KRb3Na2Ir2Br12 [No. 8] by DFT (PBEsol) → energy relative to the composition-weighted average of Rb2NaIrBr6 and K2NaIrBr6 in their P-3m1 forms 0.047 meV/atom
nickel silver boride Ni7AgB4 [No. 71], close pair by DFT (PBEsol) → density of states within about 0.4 eV of the Fermi energy 0.585 states/eV per atom, energy of the pair relative to the two isolated defects -0.062 eV